Simulation summary

Pb2Cl5F [I4mm, no. 107]; LDA (remark: doubtful: it includes the strain energy of another functional's geometry); E_mix (ref. PbF3 and PbCl3, both Fm-3m) -23.02 meV atom⁻¹